DFT results

[DFT-HSE06] Nb5Pd2 (I4/mmm), neutral Pd-on-Nb antisite (next to 9 Nb and 5 Pd), 35-atom cell, Nb-rich (remark: doubtful: it includes the strain energy of another functional's geometry): E_form = 1.25 eV
[DFT-r2SCAN] rhombohedral nickel (Ni) (R-3m, rhombohedral), neutral H_i, 27 atoms per supercell, pure elements as reference: E_form = 0.20 eV
[DFT-HSE06] Pd3AgSe6 (R3), neutral Se-on-Pd antisite (site 2 of 3), 40-atom cell, from the pure elements (remark: doubtful: it includes the strain energy of another functional's geometry): E_form = 2.06 eV
[rev-vdW-DF2] hexagonal intermetallic AgGa3Al (P6_3mc, hexagonal), neutral Ga_Ag, 40 atoms per supercell, pure elements as reference (remark: doubtful: it includes the strain energy of another functional's geometry): E_form = 0.28 eV
[DFT-PBEsol] rhombohedral intermetallic Sc4AgCu2Al (R-3m, rhombohedral), neutral Cu_Ag, 32 atoms per supercell, pure elements as reference: E_form = 0.00 eV
[MACE-MPA-0 (machine-learned potential)] Nb10Si6C (P-31m), neutral Nb interstitial, 34-atom cell, from the pure elements: E_form = 4.28 eV
[DFT-r2SCAN] rhombohedral BaMoO3 (barium molybdenum oxide) (R-3m, rhombohedral), neutral v_Mo (site 1 of 2), 30 atoms per supercell, pure elements as reference: E_form = -0.51 eV
[WC] trigonal zinc oxide (ZnO) (P3m1, trigonal), neutral H_i, 30-atom supercell, O-rich conditions (remark: doubtful: it includes the strain energy of another functional's geometry): E_form = 1.30 eV
[DFT-r2SCAN] In8P3As5 (R3m), neutral In vacancy (site 3 of 8), 48-atom cell, from the pure elements (remark: doubtful): E_form = 4.65 eV
[r2SCAN+rVV10] monoclinic PbCdSn2Se4 (lead cadmium tin selenide) (P2/m, monoclinic), neutral Cd_Sn (site 2 of 2), 32 atoms per supercell, pure elements as reference: E_form = -0.56 eV
[DFT-HSE06] tetragonal Ba2ZrS2Te2 (I4/mmm, tetragonal), neutral Te_i, 35 atoms per supercell, pure elements as reference: E_form = 1.45 eV
[r2SCAN+SOC] ZrIrGa5 (P4/mmm), neutral Ir vacancy, 28-atom cell, from the pure elements: E_form = 1.98 eV
[SevenNet-l3i5+D3(BJ) (machine-learned potential)] Ga4P2AsSb (P-4m2), neutral As-on-Ga antisite (next to 2 P and 2 Sb), 32-atom cell, from the pure elements: E_form = 1.34 eV
[PET-OMAD-S+D3(BJ) (machine-learned potential)] ZrSnS3Se (Cm), neutral S vacancy (site 3 of 3), 36-atom cell, from the pure elements: E_form = 1.78 eV
[DFT (LDA)] rhombohedral Ga6AlP6As (R3m, rhombohedral), neutral v_Ga (site 3 of 6), 42 atoms per supercell, pure elements as reference (remark: doubtful: it includes the strain energy of another functional's geometry): E_form = 4.14 eV
[PET-OMAD-S (machine-learned potential)] trigonal Mg2Cd4S3Se3 (P3m1, trigonal), neutral v_Se (next to 1 Cd and 3 Mg), 48 atoms per supercell, pure elements as reference: E_form = 3.23 eV
[DFT-r2SCAN] orthorhombic Y4Pd3Ge (yttrium palladium germanide) (Pmm2, orthorhombic), neutral v_Y (next to 4 Ge and 3 Pd), 32 atoms per supercell, pure elements as reference: E_form = 3.41 eV
[r2SCAN-L] rhombohedral CdZn5S5Se (R3, rhombohedral), neutral Cu_i, 24 atoms per supercell, pure elements as reference (remark: doubtful: it includes the strain energy of another functional's geometry): E_form = 2.83 eV
[vdW-DF2] monoclinic Sc6Te3SeS2 (C2/m, monoclinic), neutral Sc_Te (site 2 of 2), 36 atoms per supercell, pure elements as reference (remark: doubtful: it includes the strain energy of another functional's geometry): E_form = 4.17 eV
[r2SCAN+SOC] tetragonal intermetallic Sr2AuAl7 (P4mm, tetragonal), neutral Sr_i, 40 atoms per supercell, pure elements as reference (remark: doubtful: it includes the strain energy of another functional's geometry): E_form = 3.62 eV
[r2SCAN+SOC] orthorhombic intermetallic Hf2Zn3Ga (Pmm2, orthorhombic), neutral v_Hf (next to 2 Ga, 2 Hf and 10 Zn), 36 atoms per supercell, pure elements as reference (remark: doubtful: it includes the strain energy of another functional's geometry): E_form = 2.64 eV
[optB88-vdW] trigonal TiSnPt2Se8 (titanium tin platinum selenide) (P3m1, trigonal), neutral v_Se (site 1 of 8), 36 atoms per supercell, pure elements as reference (remark: doubtful: it includes the strain energy of another functional's geometry): E_form = 2.12 eV
[DFT (LDA)] orthorhombic V5Ru6Si (vanadium ruthenium silicide) (Cmmm, orthorhombic), neutral Va_V (next to 8 Ru and 6 V), 36 atoms per supercell, pure elements as reference (remark: doubtful: it includes the strain energy of another functional's geometry): E_form = 1.91 eV
[DFT-r2SCAN] cubic intermetallic BaPt4In (F-43m, cubic), neutral v_Pt, 24 atoms per supercell, pure elements as reference: E_form = 1.42 eV